Pd₂CoSb₈ (space group P-1, no. 2); PBEsol+DMFT; largest lasting magnetic moment of any d shell in the paramagnetic regime 0.073 μB; largest instantaneous d-shell magnetic moment 1.330 μB; mass enhancement m*/m 1.056
MgRh4Zn2Ge (space group P4/mmm); PBEsol+DMFT; largest lasting magnetic moment of any d shell in the paramagnetic regime 0.034 μB; largest instantaneous d-shell magnetic moment 1.083 μB; mass enhancement m*/m 1.117